[DFT-r2SCAN] CaAg10P2 [I4/mmm]: energy relative to competing phases = 41 meV/atom, density of states at the Fermi energy = 0.27 per eV per atom
[DFT-r2SCAN] Sc3Al2C2PO2 [R-3m]: magnetic moment = 0.0 μB/atom
[r²SCAN+rVV10] MgZrNi2Bi2 [P-4m2, No. 115]: density ρ = 9.08 g/cc, energy relative to competing phases = 7 meV/atom, cohesive energy (E_coh) = 4.20 eV/atom, density of states at the Fermi energy = 0.02 per eV per atom
[DFT-HSE06] half-Heusler LiCdAs [F-43m]: theoretical electronic band gap = 0.7 eV